ZnSbO2Cl (Cmcm) / G0W0@r2SCAN / bandgap calculated with G0W0: 4.54 eV
PtS6Cl2 (P21/c) / G0W0@r2SCAN / bandgap calculated with G0W0: 3.20 eV
Tl5Se2Br (I4/mcm) / G0W0@r2SCAN / bandgap calculated with G0W0: 0.85 eV
PbHf3Si4O16 (P-4m2) / G0W0@r2SCAN / bandgap calculated with G0W0: 4.23 eV